Simulation summary

Calculations on aniline adsorbed on bare RuO2(110) (coverage 0.85 per nm², intact) with vdW-DF2 yield a shortest bond from adsorbate N to surface Ru of 2.28 Å.